compound; case; theory; remark; ¹⁷O quadrupolar coupling constant C_Q [MHz]; electric field gradient asymmetry parameter
amorphous InGaZnO₄; "O atom (bonded to 1 Ga and 3 Zn; 2.66 Å from the defect) at an O vacancy (charge 0; the missing O was bonded to 2 In and 2 Zn; nearest metals In at 1.4 Å, Zn at 1.8 Å, In at 2.4 Å, Zn at 2.8 Å and In at 3.8 Å)"; r2SCAN; "such values missed their lab check; a learned potential made the glass"; -2.73; 0.68